First-principles data

We ran HSE06 on the (010) surface of Co4Ni [Immm] (7.0 Å film) (remark: doubtful: the cells may be in different spin or electronic states, so their differences needn't come from the stated change) and found that its work function is 4.01 eV. When Pb3S2I2(110) surface [#12] (12.3 Å film) is calculated with HSE06, the γ_surf is 0.17 J m-2.